Computed values

According to MACE-MPA-0 (machine-learned potential), scheelite-type CaMoO4 (space group I41/a) (+2% biaxial strain in the (110) plane) has an E_strained − E_unstrained of 3.862 meV atom⁻¹ and a half-trace of the in-plane stress tensor (compression negative) of 2.179 GPa.
At the optB88-vdW level, Mg2Cd2STe3 (space group Cm) (-1.2% biaxial strain in the (001) plane) shows a calculated energy gap of 1.1 eV.
According to PET-MAD-S 1.6 (machine-learned potential), BN (space group F-43m, no. 216) (uniaxial strain ε = +2% along [001]) has an E_strained − E_unstrained of 4.865 meV atom⁻¹ and a uniaxial stress σ (positive in tension) of 13.37 GPa.
At the DFT (LDA) level, ordered Mg0.75Cd0.25O (space group R-3m, no. 166) shows a conduction-band effective mass of 0.34 m_e.